Simulation summary

Within PBE0-D3(BJ), the gas-phase reaction GaH2(tBu) → GaH2 + tBu (remark: not checked against measurements) is found to have a bond dissociation enthalpy at 298 K of 249.1 kJ/mol and a reaction entropy at 298 K and 1 bar of 160 J/(mol K).
the gas-phase dissociative electron attachment e⁻ + CHF2CHF2 → CHF2CHF⁻ (as loosely held pieces) + F (parent molecule: 1,1,2,2-tetrafluoroethane) was studied in ωB97M-V//ωB97X-D3(BJ) (remark: not checked against measurements), where its thermochemical threshold energy at 0 K equals 3.23 eV.
the reaction Cu(dmap)2* → Cu(dmap)* + dmap* on Al-terminated θ-CuAl2(001) precovered with 1.1 dmap per nm² (1.83 nm² cell, dmap: 1-dimethylamino-2-propoxide) was studied in harmonic transition-state theory on optB88-vdW//rev-vdW-DF2 (remark: the same calculation in rev-vdW-DF2 missed its lab check on clean surfaces' barriers; the surface itself rearranges; may be too fast, as any rise to the separated fragments isn't counted), where its log10 of the forward rate constant in s⁻¹ (200 °C) equals 10.3, its log10 of the forward rate constant in s⁻¹ (300 °C) equals 10.7, its log10 of the forward rate constant in s⁻¹ (400 °C) equals 11.0 and its log10 of the reaction probability per collision from the gas (300 °C, if the layer doesn't block it) equals 0.0.
Within DD-r²SCAN, Al on Si's site in Si2N2O (space group Cmc21) (net spin 1 μB at charge 0 and 0 μB at charge -1) (remark: the carrier changes its orbital on the way; such barriers missed their lab check, and real ones can be far lower) is found to have a Marcus capture barrier (hole capture at charge -1) of 0.06 eV.
The O atom (of those within 4 Å) whose 1s level changes most at an O vacancy (charge +2) in amorphous 3:2:1 indium-gallium-zinc oxide was studied in LAK ΔSCF on r²SCAN geometries (remark: not checked against measurements; a learned potential made the glass; some sites include a lasting rearrangement of the glass), where its scatter (1σ) of the core-level O 1s binding-energy shift (over 8 sites) equals 0.51 eV.
one N atom replacing one O atom in amorphous In-Ga-Zn oxide (In:Ga:Zn atomic ratio 1:2:1) (at an O site originally bonded to Ga at 1.85 Å, Zn at 1.94 Å, In at 2.27 Å, Fermi level at the conduction band minimum, against ½N2 and ½O2) was studied in DD-PBE0 (remark: a learned potential made the glass; not checked against measurements, and a related check on crystals missed; a single hole may be bound too weakly; one site in one model), where its formation energy (charge 0) equals 4.39 eV.
ZrAu4 (space group No. 62) (r2SCAN structure, axes b < a < c) was studied in HSE06 + Boltzmann transport with a constant relaxation time (remark: the same calculation in r2SCAN missed its lab check on Hall coefficients for a constant mean free path), where its ordinary weak-field Hall coefficient at 295 K (negative if electron-like) (field along a) equals -6.07 ×10⁻¹⁰ m³/C, its ordinary weak-field Hall coefficient at 295 K (negative if electron-like) (field along b) equals -9.03 ×10⁻¹⁰ m³/C, its ordinary weak-field Hall coefficient at 295 K (negative if electron-like) (field along c) equals -4.37 ×10⁻¹⁰ m³/C and its ordinary weak-field Hall coefficient at 295 K (negative if electron-like) (averaged over directions) equals -6.49 ×10⁻¹⁰ m³/C.
Within harmonic transition-state theory on optB88-vdW//rev-vdW-DF2, Ti(NH2)I* → Ti(NH)I* + H* on N/Ti-terminated TiN(100) (remark: the same calculation in rev-vdW-DF2 missed its lab check on barriers; the barrier may be too low, as DFT didn't follow the whole path) is found to have a log10 of the forward rate constant in s⁻¹ (200 °C) of 5.5, a log10 of the forward rate constant in s⁻¹ (300 °C) of 6.8, a log10 of the forward rate constant in s⁻¹ (400 °C) of 7.7 and a log10 of the backward rate constant in s⁻¹ (300 °C, per site at unit coverages) of 10.1.
Within r²SCAN+rVV10, the ligand transfer O* + SiF4 → O-SiF3* + F*, which hands F to a top Al atom (originally bonded to 3 O) on clean α-Al2O3(0001) (1.37 nm² cell) (remark: the saddle may be that of another motion) is found to have a Bader charge of the reacting O atom at the transition state of -1.71 e, a Bader charge of the reacting Al atom at the transition state of 2.59 e, a Bader charge of the reacting Si atom at the transition state of 3.35 e and a Bader charge of the reacting F atom at the transition state of -0.88 e.
Within PBE0-D3(BJ)//ωB97X-D3(BJ), the reactant complex of the gas-phase protolysis Ir(acac)(cod) + HI → Ir(cod)I + Hacac (singlet; Hacac: acetylacetone (enol), acac: acetylacetonate, cod: 1,5-cyclooctadiene) (remark: not checked against measurements) is found to have an enthalpy at 298 K relative to the separated reactants of -61.2 kJ/mol.
the aqueous conversion of [NbF4(OH)(H2O)] (distorted octahedral, singlet) to [NbF4(OH)(H2O)2] (pentagonal bipyramidal, singlet) (balanced by liquid water) was studied in PBE0-D3(BJ)/SMD//B3LYP-D4 with no outer waters (remark: not checked against measurements), where its standard Gibbs energy change at 25 °C equals 27.5 kJ/mol.
Sc-doped polar orthorhombic Hf0.5Zr0.5O2 (Pca2₁) with Sc on 6.25% of cation sites and charge-compensating vacancies on 1.56% of O sites (stress-free, one quasi-random Hf15Zr15Sc2O63 cell, single domain, axis 1 the long one and 3 along the polarization as counted from fluorite) was studied in DFT-HSE06 (remark: not checked against measurements), where its piezoelectric constant e33 equals -1.15 C/m², its piezoelectric constant e31 equals -1.64 C/m², its piezoelectric constant e32 equals -1.44 C/m², its piezoelectric constant e15 equals -0.27 C/m² and its piezoelectric constant e24 equals 0.57 C/m².